Simulation summary

1. reaction Al(N(CH3)2)(dmap)* → Al(dmap)* + N(CH3)2* on Al-terminated NiAl(100), dmap: 1-dimethylamino-2-propoxide: r2SCAN+rVV10//rev-vdW-DF2 (remark: this method puts whole depositions too far uphill) reaction energy for separately adsorbed reactants and products -0.09 eV